compound, case, method, remark, result
a-SiO2 (4.1 OH/nm²), "band of the O-H stretch of hydrogen-bonded OH bonded to Si (the lower in wavenumber of 2 such; one mode per cell) at the reacting site after the step O-H* + O-Hf(C5H5)(NMe2)2* → (O)2Hf(C5H5)(NMe2)* + HNMe2 (earlier: HfCp(NMe2)3 binds at O-H and loses NMe2 as HNMe2), 1.5 nm² cell", r2SCAN+rVV10, "not checked against measurements; one small patch, and a learned potential made the glass; the product may have lower forms", "infrared intensity (per cell, field normal to the surface) 350 km/mol"
p(2×2) buckled-dimer reconstruction of clean Si(100), "band of the rock of CH3 bonded to C (mixed with the C-C stretch of CH3 bonded to C; N-C stretch of CH3 bonded to N; the 3rd highest in wavenumber of 4 such; 2 modes per cell) at the reacting site after the step Hf(NEtMe)4 → Hf(NEtMe)3* + NEtMe*, 1.2 nm² cell", GGA-PBEsol, "not checked against measurements; the product may have lower forms; rough, from few k-points", "infrared intensity (per cell, summed over both in-plane directions) 160 km/mol"